Calculated properties

BaAl4 (space group I4/mmm) was studied in PBEsol, where its density of electronic states g(E) within roughly 0.2 eV on either side of the Fermi level equals 0.268 states/eV per atom, its orientationally averaged unscreened plasma frequency equals 3.846 eV, its basal-plane Drude plasma energy ħω_p equals 4.374 eV, its Drude plasma energy ħω_p along the c axis equals 2.472 eV, its direction-averaged ρλ equals 25.13 10⁻¹⁶ Ω m² and its bulk resistivity × MFP, basal plane equals 19.96 10⁻¹⁶ Ω m².
Within TPSS, HgAl2C2 (space group P-3m1) is found to have a density of electronic states g(E) within roughly 0.2 eV on either side of the Fermi level of 0.146 states/eV per atom.
Within LAK, CoRuZrSi₂ (space group I4̄m2) (remark: doubtful: the average over energy may be far from the value at the Fermi level itself, and can even change the other way) is found to have a density of electronic states g(E) within roughly 0.2 eV on either side of the Fermi level of 0.414 states/eV per atom.
Ta2Si (space group I4/mcm) (+3% biaxial strain in the (110) plane, other dimensions held) was studied in PBE, where its density of electronic states g(E) within roughly 0.2 eV on either side of the Fermi level equals 0.595 states/eV per atom, its strain energy per atom equals 42.00 meV atom⁻¹ and its mean biaxial stress (tension positive) equals 12.92 GPa.
Within optB86b-vdW, TaNb₂C₃ (space group P3̄m1) (with the lattice vectors of Hf₂TaC₃) is found to have a density of electronic states g(E) within roughly 0.2 eV on either side of the Fermi level of 0.356 states/eV per atom.
SrAg2Si2 (space group I4/mmm) was studied in LAK, where its density of electronic states g(E) within roughly 0.2 eV on either side of the Fermi level equals 0.292 states/eV per atom.
Within PBEsol+SOC, W₂Ti (space group I4/mmm) is found to have a density of electronic states g(E) within roughly 0.2 eV on either side of the Fermi level of 0.871 states/eV per atom and a mean Fermi speed of 4.563 10⁵ m/s.
Al₂Ta₃TiC₂ (space group P3m1) (with the lattice vectors of TiW₃Al₂C₂) was studied in r²SCAN, where its density of electronic states g(E) within roughly 0.2 eV on either side of the Fermi level equals 0.292 states/eV per atom.
Within PBEsol, hexagonal TiB₂ is found to have a density of electronic states g(E) within roughly 0.2 eV on either side of the Fermi level of 0.124 states/eV per atom, an orientationally averaged unscreened plasma frequency of 3.580 eV, a basal-plane Drude plasma energy ħω_p of 3.699 eV, a direction-averaged ρλ of 23.35 10⁻¹⁶ Ω m², a bulk resistivity × MFP, basal plane of 21.29 10⁻¹⁶ Ω m² and a ρλ product along [001] of 28.94 10⁻¹⁶ Ω m².
Within PBEsol, hcp Cd is found to have a density of electronic states g(E) within roughly 0.2 eV on either side of the Fermi level of 0.220 states/eV per atom, a mean Fermi speed of 14.26 10⁵ m/s, an orientationally averaged unscreened plasma frequency of 8.044 eV, a basal-plane Drude plasma energy ħω_p of 7.816 eV, a Drude plasma energy ħω_p along the c axis of 8.483 eV and a direction-averaged ρλ of 11.96 10⁻¹⁶ Ω m².
Ru₂LaSi₂ (space group I4/mmm) was studied in PBEsol, where its density of electronic states g(E) within roughly 0.2 eV on either side of the Fermi level equals 0.436 states/eV per atom, its orientationally averaged unscreened plasma frequency equals 4.310 eV, its basal-plane Drude plasma energy ħω_p equals 3.422 eV, its Drude plasma energy ħω_p along the c axis equals 5.683 eV, its direction-averaged ρλ equals 15.40 10⁻¹⁶ Ω m² and its bulk resistivity × MFP, basal plane equals 23.72 10⁻¹⁶ Ω m².
Within LDA, VMo3N4 (space group P-6m2) is found to have a density of electronic states g(E) within roughly 0.2 eV on either side of the Fermi level of 0.469 states/eV per atom.